Simulation summary

| Crystal | Space group | Case | Method | Remark | Result |
|---|---|---|---|---|---|
| L10 CoNi | P4/mmm | (110) surface, 6.9 Å film | DFT-LDA | - | work function 4.7 eV |
| ZrSn3O8 | Immm | neutral O vacancy (site 3 of 3), 24-atom cell | DFT-LDA | - | theoretical widest gap near the Fermi level 1.230 eV; theoretical gap between filled and empty levels 1.230 eV |
| CoFe | Cmmm | (010) surface, 16.1 Å film | DFT (PBE) | - | work function 4.9 eV |
| (110) cubic Ni-Mg compound NiMg surface | Pm3̄m | 10.6 Å thick | DFT (PBE) | - | density of states within about 0.2 eV of the Fermi level 0.514 states/eV per atom |
| Ta2O5 | Cmmm | (010) surface, 6.5 Å film | r2SCAN meta-GGA | - | ionization potential 5.9 eV |
| triclinic Zn₄Cd₄SbSe₅Te₂ | P1 | short dopant–dopant distance | DFT (PBE) | doubtful | interaction energy of the pair (negative for attraction) -0.906 eV |
| GaAl2As3 | Cm | neutral As vacancy (site 1 of 6), 36-atom cell | B3LYP | - | theoretical widest gap near the Fermi level 1.015 eV; theoretical gap between filled and empty levels 0.000 eV |
| C15 Al₂Lu | - | neutral V_Al, Al-rich case, periodic cell with 24 atoms | MACE-MPA-0 (machine-learned potential) | - | defect formation energy 1.6 eV |
| MnTiO3 | R3c | neutral Mn vacancy, 40-atom cell, from the pure elements | RPBE | doubtful: it includes the strain energy of another functional's geometry | defect formation energy 1.7 eV |
| (100) tetragonal ordered InP₀.₂As₀.₈ surface | I4̄m2 | 4.3 Å thick | DFT-LDA | - | electron affinity 3.8 eV |
| Pt4S3Se5 | P3m1 | neutral Pt vacancy (site 2 of 4), 36-atom cell, from the pure elements | PBE+D3(BJ) | - | defect formation energy 3.1 eV |
| (100) tetragonal Co-Cu compound CoCu₂ surface | I4/mmm | 6.1 Å thick | WC | - | net moment 0.6 μB per atom |